Calculated properties

a Pm-3m ScF3(100)/I4/mmm SnF4(001) heterostructure was studied in r²SCAN+rVV10 with HSE06 band edges, where its valence-band edge of the film above that of the substrate equals 0.160 eV and its conduction-band edge of the film above that of the substrate equals 3.41 eV.
MnNb3N3 in Pm-3m (partner: MgO(001)) was studied in a learned potential, on a structure that it relaxed and DFT didn't, where its adhesion energy per unit area on MgO(001) from a machine-learned interatomic potential (geometry optimized with the same potential, not DFT) equals 2.03 J/m² and its wetting ratio with MgO(001) from a machine-learned potential (structure relaxed with that potential, not with DFT) equals 0.56.
an I41md TaAs(001)/Pm-3m SrTiO3(100) junction was studied in r²SCAN+rVV10 (remark: this method failed a lab check: work of separation), where its W_sep equals 0.853 J/m².
Cmcm TiSi2(010) on P21/c HfO2(10-1), fit 2 was studied in r²SCAN+rVV10 (remark: this method failed a lab check: work of separation), where its W_sep equals 2.21 J/m².
Within a dielectric-dependent hybrid with spin–orbit coupling, the interface of β-Al1.25In0.25Ga0.5O3 with β-(AlxGa1−x)2O3 (x = 0.75), (010) orientation, at the in-plane lattice constant of β-Al0.5Ga1.5O3 is found to have a conduction-band edge of the second layer above that of the first layer of 0.757 eV, a theoretical band gap of the first layer of 6.02 eV and a theoretical band gap of the second layer of 6.78 eV.
the Pt(001)/MgO(001) (rock salt type) interface was studied in r²SCAN+rVV10 with HSE06 band edges, where its φBn equals 4.20 eV.
Fm-3m RbF(100) on I4/mmm Rb2HgO2(001) was studied in r²SCAN+rVV10, where its W_sep equals 0.569 J/m², its minimum atom–atom distance between film and substrate equals 2.68 angstrom and its interface dipole (ID) equals 1.07 eV.
Within r²SCAN+rVV10, bilayer AgBiP2S6 (remark: this method failed a lab check: work of separation) is found to have a work of separation W_sep of 0.306 J/m².
Fm-3m Pt(110) on Im-3 CoSb3(110) was studied in r²SCAN+rVV10 with HSE06 band edges (remark: this method failed a lab check: a barrier's change between two metals on one substrate), where its φBn equals 0.650 eV and its φBp equals 0.144 eV.
Within r²SCAN+rVV10 with HSE06 band edges, Im-3m V(100)/F-43m GaSb(100), fit 2 (remark: this method failed a lab check: a barrier's change between two metals on one substrate) is found to have a φBn of 0.109 eV and a φBp of 0.506 eV.
Within r²SCAN+rVV10, a Fm-3m LiI(110)/Aea2 Si2CN4(100) junction is found to have a W_sep of 0.491 J/m², a minimum atom–atom distance between film and substrate of 1.98 angstrom and an interface dipole (ID) of -0.213 eV.
Within r²SCAN+rVV10 with HSE06 band edges, a vertical SnS2/MoO3 heterostructure of monolayers (remark: this method failed a lab check: barrier for holes) is found to have a valence-band edge of the bottom layer above that of the top layer of -2.05 eV.
Within r²SCAN+rVV10 with HSE06 band edges, a Fm-3m LiF(100)/F-43m CdS(100) heterostructure, fit 2 is found to have a valence-band edge of the film above that of the substrate of -3.96 eV and a conduction-band edge of the film above that of the substrate of 5.78 eV.
Within r2SCAN meta-GGA, TiTaVCr3 in R3m is found to have a shear modulus of 90 GPa and a Young's modulus of elasticity of 237 GPa.
Within r²SCAN+rVV10, 1L WSSe (S side down) on a Ti(11-20) electrode (remark: the sheet didn't stay whole) is found to have an unrelaxed work of adhesion of 3.50 J/m², a monolayer–substrate separation of 1.69 angstrom, a WF of the contact of 3.33 eV and a change in E_vac after adding the 2D layer of 0.770 eV.
Within r²SCAN+rVV10, a Fm-3m AgCl(100)/F-43m ZnSe(110) junction is found to have a W_sep of 0.619 J/m², a minimum atom–atom distance between film and substrate of 2.41 angstrom and an interface dipole (ID) of -0.586 eV.
a Pmmn Cu3Al(100)/P63mc BeO(10-10) junction was studied in r²SCAN+rVV10, where its minimum atom–atom distance between film and substrate equals 1.91 angstrom and its interface dipole (ID) equals 1.12 eV.
Within r²SCAN+rVV10, an I4/mmm Ba2PbO4(001)/Pm-3m BaSnO3(100) junction is found to have a W_sep of 2.92 J/m², a minimum atom–atom distance between film and substrate of 2.05 angstrom and an interface dipole (ID) of -2.06 eV.
P-421c Pd4Se(100) on F-43m InSb(110) was studied in r²SCAN+rVV10, where its minimum atom–atom distance between film and substrate equals 2.57 angstrom and its interface dipole (ID) equals 0.481 eV.
a Fm-3m NaCl(100)/P4/nmm LaSF(001) heterostructure, fit 2 was studied in r²SCAN+rVV10 with HSE06 band edges, where its valence-band edge of the film above that of the substrate equals -0.971 eV and its conduction-band edge of the film above that of the substrate equals 3.36 eV.
a Fm-3m MgO(100)/I-42d CdSnP2(100) junction was studied in r²SCAN+rVV10, where its W_sep equals 0.247 J/m², its minimum atom–atom distance between film and substrate equals 2.89 angstrom and its interface dipole (ID) equals -0.225 eV.
Within r²SCAN+rVV10 with HSE06 band edges, Fm-3m LiBr(110) on P-43m Cu3TaS4(110), fit 2 is found to have a valence-band edge of the film above that of the substrate of -1.94 eV and a conduction-band edge of the film above that of the substrate of 1.35 eV.
Within HSE06 with spin–orbit coupling, the interface of GaAs1−xSbx (x = 0.9375) with InxGa1−xAs (x = 0.625), (001) orientation, at the in-plane lattice constant of InP is found to have a conduction-band edge of the second layer above that of the first layer of -0.902 eV, a valence-band edge of the first layer above that of the second layer of 0.750 eV, a theoretical band gap of the first layer of 0.688 eV and a theoretical band gap of the second layer of 0.536 eV.
Within r²SCAN+rVV10 with HSE06 band edges, a P3121 GeO2(10-10)/Immm CsS(011) heterostructure is found to have a valence-band edge of the film above that of the substrate of -4.71 eV and a conduction-band edge of the film above that of the substrate of -1.98 eV.